r2SCAN meta-GGA predicts that Ta<sub>2</sub>Se<sub>3</sub> [P2<sub>1</sub>/m, monoclinic] (biaxial ε<sub>∥</sub> = -1.2%, (100) plane) has a longest Ta bond length in the first coordination shell of 3.038 Å and a relative change in the (100) interplanar spacing of 0.743 %.
r2SCAN meta-GGA gives Sr<sub>2</sub>TaNbF<sub>14</sub> [Pm, monoclinic] (biaxial ε<sub>∥</sub> = -0.75%, (001) plane) a longest Ta bond length in the first coordination shell of 2.009 Å and a relative change in the (001) interplanar spacing of 0.662 %.
r2SCAN meta-GGA predicts that Ta5V [Cmmm] (+0.75% biaxial strain in the (010) plane) has a longest Ta bond length in the first coordination shell of 3.411 Å and a relative change in the (010) interplanar spacing of -0.867 %.
r2SCAN meta-GGA predicts that Ta<sub>3</sub>P<sub>5</sub> [Cmcm, orthorhombic] (biaxial ε<sub>∥</sub> = -1.5%, (010) plane) has a longest Ta bond length in the first coordination shell of 2.556 Å and a relative change in the (010) interplanar spacing of 1.028 %.